Q: What does r2SCAN on HSE06 geometries give for a Mg dopant on an Al site paired with a S dopant on a N site in wurtzite aluminum nitride (charge +1, spin 1/2, about Cs symmetry, nucleus: N with 4 Al at 1.86 to 1.90 Å, 2.96 Å from the atom with the most spin, mean of 2 alike)?
A: The e²Qq/h (¹⁴N) is -0.08 MHz and the spin density integrated over the atom's Voronoi cell is 0.032 electrons.

Task: estimate the r2SCAN on r2SCAN+rVV10 geometries result for one N2 molecule in Ga2O3 glass (at one cell's lowest site, centred 2.36 Å from the nearest atom of the undisturbed glass, closest contact N to O 2.37 Å) (remark: not checked against measurements; a learned potential made the glass).
Answer: ΔE_sol (free gas → dissolved state, negative if exothermic) 1.15 eV

Q: What does LAK on r2SCAN geometries give for a Ga atom (bonded to 4 O; 2.11 Å from the defect) at an O vacancy with two H 4.0 and 5.8 Å away (charge +2; as one H on metal and a hydroxyl; the missing O was bonded to 3 Ga; the metals nearest to the vacant site are Ga at 2.1 Å, Ga at 2.2 Å, Ga at 2.6 Å, Ga at 2.8 Å and Ga at 3.0 Å) in amorphous ternary oxide containing indium and gallium in a mole ratio of 1 to 5 (remark: such values missed their lab check; a learned potential made the glass; includes a lasting rearrangement of the glass; the sign means little, as η is near 1)?
A: The ⁷¹Ga quadrupolar coupling constant C_Q is 20.3 MHz.

Task: estimate the HSE06 at r2SCAN's lattice result for a Sc dopant on a Hf site paired with a Si dopant on a Hf site in monoclinic hafnium dioxide (P21/c, No. 14) (charge -2, C1 symmetry, local vibrational mode: the highest of 2, mainly a stretch of O-Si) (remark: its lab check passed, but had no case like this).
Answer: harmonic frequency 907 cm-1

Task: estimate the optB86b-vdW on r2SCAN geometries result for Nb diffusing by the vacancy mechanism in Mo3Al (Pm-3n, No. 223) (on Mo's site, paired with a vacancy of Mo) (remark: the same calculation in r2SCAN missed its lab check; an upper bound).
Answer: activation energy of diffusion at a fixed vacancy concentration 3.31 eV

Q: What does PBEsol give for CoFe (Pm-3m) (in tension along [110], other stresses relaxed)?
A: The volume strain εV in tension at ε = 1% is 0.4 %, the volume strain εV in tension at ε = 2.5% is 1.1 %, the volume strain εV in tension at ε = 5% is 2.3 %, the volume strain εV in tension at ε = 7.5% is 3.7 %, the volume strain εV in tension at ε = 10% is 5.0 % and the volume strain εV in tension at ε = 12.5% is 6.7 %.

Q: What does PBEsol ΔSCF on r2SCAN+rVV10 geometries give for a C atom (bonded to H and 2 C; one of 5 alike) of intact adsorbed benzaldehyde on dried a-SiO2 slab with a free OH coverage of 1.4 nm⁻² and strained Si exposed at the surface (coverage 0.69 per nm²) (remark: not checked against measurements; one small patch, and a learned potential made the glass; the surface is metastable, as it has a lower form; at best metastable, as a reacted form is lower; less sure, as electrons probably drifted into a level that the hole pulls down)?
A: The core-level C 1s binding-energy shift (relative to C bonded to H and 2 C in gaseous benzaldehyde, a mean over 5 such atoms) is 0.40 eV.

Q: What does HSE06 (relaxed in HSE06) give for low-density amorphous InGaZnO4 (5.24 g/cm³) with one O atom replaced by F (at an O site originally bonded to Zn at 1.99 Å, Zn at 2.00 Å, In at 2.05 Å, In at 2.16 Å) (remark: a learned potential made the glass; not checked against measurements; one site in one model; includes a lasting rearrangement of the glass)?
A: The Fermi level, counted upwards from the conduction band minimum, at which the ion takes two electrons and parts into a neutral O vacancy and a distant ion (charge +1) is 0.57 eV.